Simulation summary

reaction N2H4* → 2 NH2* on Rh(111) precovered with 1.9 (MeCp) per nm², slab cell with a surface area of 1.57 nm² | harmonic transition-state theory on rev-vdW-DF2 (remark: this method missed its lab check on clean surfaces' barriers) | log₁₀ of the forward rate constant k_f (s⁻¹) at 200 °C 9.1 | log₁₀ of the forward rate constant k_f (s⁻¹) at 300 °C 9.6 | log₁₀ of the forward rate constant k_f (s⁻¹) at 400 °C 10.0 | log10 of the reverse rate constant in s⁻¹ at 300 °C, per site at unit coverages -2.0